aluminum nitride, pair made of C on the N site and Ge on the Al site (C_N–Ge_Al), charge +1, Cs symmetry; RPBE at r2SCAN's lattice; C–Ge bond length at the defect: 1.887 Å
germanium, interstitial C atom (C_i), at the measured lattice, charge 0, Cs symmetry; DFT-HSE06 (remark: the ground state's spin is unsure); minimum C-Ge bond distance at the defect in the 64-site cell with one k-point: 1.831 Å